{"compound": "kagome Fe₃Sn₂", "space_group": "R-3m, #166", "system": "neutral missing Fe atom, Fe-rich", "method": "DFT (r2SCAN)", "formation enthalpy [eV]": 0.70}
{"compound": "rhombohedral lanthanum gallium oxide", "system": "neutral missing La atom, La-rich", "method": "DFT (r2SCAN)", "formation enthalpy [eV]": 13.65}
{"compound": "CoAs2O6", "space_group": "P-31m", "system": "neutral Co vacancy, Co-rich", "method": "r²SCAN+U", "formation enthalpy [eV]": 6.40}
{"compound": "IrF₄ (iridium(IV) fluoride)", "space_group": "Fdd2, #43", "system": "neutral missing F atom, 16b site (0.12, 0.42, 0.72), under F-rich conditions", "method": "DFT (r2SCAN)", "formation enthalpy [eV]": 3.14}
{"compound": "Ba2Pd2Al3", "space_group": "C2/m", "system": "neutral Pd vacancy, Pd-rich", "method": "DFT (r2SCAN)", "formation enthalpy [eV]": 2.46}
{"compound": "GaPtZr", "space_group": "P-62m, #189", "system": "neutral missing Zr atom, Zr-rich", "method": "DFT (r2SCAN)", "remark": "Another defect let the crystal relax to a form that is 8 meV per atom lower, so the crystal may be unstable, though in a metal so small a gain may come from the sampling of k-points", "formation enthalpy [eV]": 3.43}
{"compound": "Cu₂O₃Sr", "space_group": "Cmmm, #65", "system": "neutral missing O atom, 4j site at (0, 0.17, 0.5), O-rich conditions", "method": "DFT (r2SCAN)", "formation enthalpy [eV]": 2.64}
{"compound": "luzonite (AsCu₃S₄)", "system": "neutral missing S atom, S-rich", "method": "DFT (r2SCAN)", "formation enthalpy [eV]": 0.98}
{"compound": "Ba2Zn2F9", "space_group": "Pnma", "system": "neutral F vacancy, site 4c at 0.19 0.25 0.73, F-rich", "method": "DFT (r2SCAN)", "formation enthalpy [eV]": 0.80}
{"compound": "Bi₄Ca₂MgZn", "space_group": "I-4m2, #119", "system": "neutral missing Bi atom, 4f position, fractional coordinates 0, 0.5, 0.5, Bi-rich chemical potential", "method": "r²SCAN+rVV10", "formation enthalpy [eV]": 0.61}
{"compound": "C₄TaTi₃", "space_group": "Cmmm, #65", "system": "neutral missing Ti atom, 4f position, fractional coordinates 0.25, 0.25, 0.5, Ti-rich chemical potential", "method": "DFT (r2SCAN)", "formation enthalpy [eV]": 7.44}
{"compound": "paraguanajuatite (dibismuth triselenide)", "system": "neutral missing Bi atom, Bi-rich", "method": "r²SCAN+rVV10", "formation enthalpy [eV]": 2.88}
{"compound": "LTO La₂NiO₄", "system": "neutral missing O atom, in the oxygen-rich limit, 8e position at fractional coordinates 0.25, 0.49, 0.25", "method": "r²SCAN+U", "formation enthalpy [eV]": 5.13}
{"compound": "MnSeO4", "space_group": "Pnma", "system": "neutral O vacancy, site 8d at 0.13 0.05 0.34, O-rich", "method": "r²SCAN+U", "formation enthalpy [eV]": 1.17}
{"compound": "AgPb₃Zr₅", "space_group": "P6₃/mcm, #193", "system": "neutral missing Zr atom, at (0.28, 0, 0.25), Wyckoff 6g, in the Zr-rich regime", "method": "DFT (r2SCAN)", "formation enthalpy [eV]": 1.13}
{"compound": "Gd₁₁O₂₄Y₅", "space_group": "C2, #5", "system": "neutral missing O atom, 4c site (0.1, 0.35, 0.99), under O-rich conditions", "method": "DFT (r2SCAN)", "formation enthalpy [eV]": 6.85}
{"compound": "α-copper dinitrate", "system": "neutral missing O atom, Wyckoff position 2a at (0, 0.67, 0.6), O-rich limit", "method": "DFT (r2SCAN)", "formation enthalpy [eV]": 0.94}
{"compound": "Be₂GeP₄Si", "space_group": "I-4, #82", "system": "neutral missing Si atom, Si-rich", "method": "DFT (r2SCAN)", "remark": "ends as P on Si's site beside a vacancy of P", "formation enthalpy [eV]": 2.93}
{"compound": "Pd₄S (tetrapalladium sulfide)", "space_group": "P-42₁c, #114", "system": "neutral missing S atom, S-rich", "method": "DFT (r2SCAN)", "formation enthalpy [eV]": 2.61}
{"compound": "BNi₄Pr", "space_group": "P6/mmm, #191", "system": "neutral missing B atom, B-rich", "method": "DFT (r2SCAN)", "formation enthalpy [eV]": 1.40}
{"compound": "AlCuHg₂S₄", "space_group": "I-4, #82", "system": "neutral missing Cu atom, Cu-rich", "method": "DFT (r2SCAN)", "formation enthalpy [eV]": 0.87}
{"compound": "RuSi₃Y₃", "space_group": "C2/m, #12", "system": "neutral missing Ru atom, Ru-rich", "method": "DFT (r2SCAN)", "formation enthalpy [eV]": 2.52}
{"compound": "C₄CaMg₃O₁₂", "space_group": "R32, #155", "system": "neutral missing C atom, in the carbon-rich limit, 9e position at fractional coordinates 0.46, 0, 0.5", "method": "DFT (r2SCAN)", "formation enthalpy [eV]": 7.15}
{"compound": "InSiS3", "space_group": "P-31m", "system": "neutral Si vacancy, Si-rich", "method": "r²SCAN+rVV10", "formation enthalpy [eV]": 3.05}